First-principles data

According to MACE-MPA-0 (machine-learned potential), neutral antisite Zn on the Ni sublattice (Zn_Ni) in YNi4Zn8 (space group C2/m, no. 12) (vs. pure elements, 26 atoms/cell) has a formation energy of 0.31 eV.